formula; symmetry; system; method; remark; result
the reaction W(OH)Cl4* → WOCl4* + H* on W(110); -; -; harmonic transition-state theory on rev-vdW-DF2; this method missed its lab check on barriers; "log10 of the forward rate constant in s⁻¹ (200 °C) 7.4; log10 of the forward rate constant in s⁻¹ (300 °C) 8.4; log10 of the forward rate constant in s⁻¹ (400 °C) 9.2; log10 of the backward rate constant in s⁻¹ (300 °C, per site at unit coverages) 0.9"
wurtzite AlN; P63mc; B on Al's site next to a vacancy of Al, charge 0, spin 3/2, about C1 symmetry, nucleus: N with 1 B at 1.59 Å and 2 Al at 1.93 to 1.94 Å, with the most spin; r²SCAN on HSE06 geometries; in a test radical the isotropic part was over 25% off the all-electron value; "isotropic ¹⁴N hyperfine coupling a 17.3 MHz; axial ¹⁴N hyperfine coupling b (A∥ = a + 2b) 12.2 MHz"
β-Ga2O3; C2/m; F on O's site next to a vacancy of Ga, charge -2, on the Ga site with 4 O at 1.84 to 1.87 Å, the Ga site with 4 O at 1.84 to 1.87 Å, the Ga site with 4 O at 1.84 to 1.87 Å and the O site with 3 Ga at 1.84 to 1.94 Å, atom: Ga with 6 O at 1.92 to 2.04 Å, part of the defect; r²SCAN ΔSCF; such values missed their lab check, which had only other elements; "core-level Ga 2p binding-energy shift (relative to the mean over Ga's sites in the perfect crystal) -0.82 eV; initial-state part of the Ga 2p shift (relative to the mean over Ga's sites in the perfect crystal) -0.85 eV; final-state (screening) part of the Ga 2p shift (relative to the mean over Ga's sites in the perfect crystal) 0.03 eV"
5-layer stack of MoS2 in AbA CaC AbA BaB AbA stacking; -; registry given bottom first, anions in caps; r²SCAN+rVV10; not checked against measurements; theoretical band gap 1.09 eV
Ta2C (ditantalum carbide); P-3m1; Co substitutional on Ta (Co_Ta), element-rich limits at μi = μi(pure element) or where a vacancy formation energy reaches zero, other compounds neglected; PBEsol on r²SCAN geometries; not checked against measurements; "solution energy (Ta-rich, Co from bulk Co) 2.52 eV; solution energy (C-rich, Co from bulk Co) 1.52 eV"
gaseous MoCp2(OH); -; name: bis(cyclopentadienyl)(hydroxo)molybdenum; ωB97M-V without VV10//ωB97X-D3(BJ); not checked against measurements; mean static electronic polarizability 21.1 Å³
gas-phase ion-pair formation e⁻ + (CH2SiCl2)2 → C2H3Cl4Si2⁺ (SMILES Cl[Si]1(Cl)[CH][Si](Cl)(Cl)C1) (rearranged) + H⁻ + e⁻; -; parent molecule: 1,1,3,3-tetrachloro-1,3-disilacyclobutane; B2GP-PLYP-D3(BJ)//ωB97X-D3(BJ); not checked against measurements; thermochemical threshold energy at 0 K 12.10 eV
Mo(110)-(2×1) with 0.5 ML of O in threefold hollow sites; -; intact adsorbed acetone, adsorption density 0.89 nm⁻²; r²SCAN on r²SCAN+rVV10 geometries; -; work function with the adsorbate 3.69 eV
amorphous InGaZnO4 containing an O_i defect; -; at a site where it rests at charge 0 as a peroxide ion, with O bonded to Ga at 1.99 Å, Zn at 2.06 Å, In at 2.30 Å, and O bonded to Zn at 1.99 Å, Zn at 2.20 Å; HSE06 (relaxed in HSE06); "a learned potential made the glass; not checked against measurements, and a related check on crystals missed; the RPA puts such levels lower in energy; one site in one model"; transition level below conduction band (0/-2) 1.35 eV
hydrogen-covered silicon (110); -; band of the Si-H stretch of SiH bonded to Ge and two Si (one mode per cell) at the reacting site before the step H* + H* → H2(g) (at two bonded surface atoms (Ge-H and Ge-H)), in-plane cell area of 1.3 nm²; rev-vdW-DF2; not checked against measurements; infrared intensity (per cell, field normal to the surface) 10 km/mol
bare m-HfO2(001) surface; -; Mo atom (bonded to 2 O and 2 Cl, and to 2 O of the surface) of intact adsorbed MoO2Cl2, adsorption density 0.95 nm⁻²; r²SCAN on r²SCAN+rVV10 geometries; "the surface is metastable, as it has a lower form; partly dissociated, with a bond stretched by over 18%; at best metastable, as a reacted form is lower; a bond of the surface opens"; Bader charge of Mo (ground state) 2.65 e
substitutional Hf on the S site in freestanding 2H-WS2 monolayer; -; -; HSE06; such sites, shapes and spins missed their lab check; "net spin moment (charge -1) 1 μB; distance from the Hf atom to its nearest neighbour, W (charge -1) 2.72 Å; Bader charge of the Hf atom (charge -1) 1.27 e"